First-principles data

When hexagonal CaNi3Zn2 in #191 is calculated with phonons alone in r2SCAN, at 300 K, the mean free path of electrons at 300 K in r2SCAN, with any correction for spin-orbit coupling is 10.5 nm and the phonon-limited resistivity at 300 K in r2SCAN, with any correction for spin-orbit coupling is 11.26 μΩ cm. When trigonal Ho3Cu2Ga4 in #156 is calculated with phonons alone in r2SCAN, at 300 K, the mean free path of electrons at 300 K in r2SCAN, with any correction for spin-orbit coupling is 6.8 nm and the phonon-limited resistivity at 300 K in r2SCAN, with any correction for spin-orbit coupling is 56.36 μΩ cm. When cubic GaTi3N4 in #221 is calculated with phonons alone in r2SCAN, at 300 K, the mean free path of electrons at 300 K in r2SCAN, with any correction for spin-orbit coupling is 2.8 nm and the phonon-limited resistivity at 300 K is 29.43 μΩ cm. When orthorhombic CaPdGa in #62 is calculated with phonons alone in r2SCAN, at 300 K, the mean free path of electrons at 300 K in r2SCAN, with any correction for spin-orbit coupling is 4.5 nm and the phonon-limited resistivity at 300 K in r2SCAN, with any correction for spin-orbit coupling is 35.78 μΩ cm. When orthorhombic TaAl2 in #62 is calculated with the Boltzmann equation for a metal (on r2SCAN's electron-phonon coupling, with PBEsol's spin-orbit correction), the mean free path of electrons at 300 K in r2SCAN, with any correction for spin-orbit coupling is 6.7 nm, the phonon-limited resistivity at 300 K in r2SCAN, with any correction for spin-orbit coupling is 28.31 μΩ cm, the resistivity at 300 K of a square wire 8 nm wide in r2SCAN, with any correction for spin-orbit coupling is 41.4 μΩ cm, the Drude lifetime of the electrons at 300 K in r2SCAN, with any correction for spin-orbit coupling is 12.0 fs, the ratio of the highest to the lowest resistivity by direction is 1.82 and the phonon-limited resistivity at 300 K along the best direction is 23.01 μΩ cm. We ran phonons alone in r2SCAN, at 300 K on rhombohedral ZrB in #166 and found that its mean free path of electrons at 300 K in r2SCAN, with any correction for spin-orbit coupling is 11.0 nm and its phonon-limited resistivity at 300 K in r2SCAN, with any correction for spin-orbit coupling is 17.27 μΩ cm. When monoclinic Zr2RuSi2 in #12 is calculated with phonons alone in r2SCAN, at 300 K, the mean free path of electrons at 300 K in r2SCAN, with any correction for spin-orbit coupling is 4.9 nm and the phonon-limited resistivity at 300 K in r2SCAN, with any correction for spin-orbit coupling is 58.30 μΩ cm. We ran the Boltzmann equation for a metal (on r2SCAN's electron-phonon coupling, with PBEsol's spin-orbit correction) on tetragonal Ta8Ir in #139 and found that its mean free path of electrons at 300 K in r2SCAN, with any correction for spin-orbit coupling is 3.9 nm, its phonon-limited resistivity at 300 K in r2SCAN, with any correction for spin-orbit coupling is 28.57 μΩ cm, its resistivity at 300 K of a square wire 8 nm wide in r2SCAN, with any correction for spin-orbit coupling is 22.4 μΩ cm, its Drude lifetime of the electrons at 300 K in r2SCAN, with any correction for spin-orbit coupling is 6.8 fs, its ratio of the highest to the lowest resistivity by direction is 2.46 and its phonon-limited resistivity at 300 K along the best direction is 17.25 μΩ cm.